First-principles data

* B20 manganese monosilicide in P2_13: r2SCAN largest atomic magnetic moment 2.19 Bohr magnetons, magnetization 1.00 T, unsigned degree of spin polarisation at E_F 67 %, energy change from FM to the most stable non-FM ordering 59 meV per magnetic atom; vs expt.: ordered moment 0.4 μB (B20, for Mn, approximate, low-temperature helical phase), saturation magnetisation 0.205 T (B20, bulk)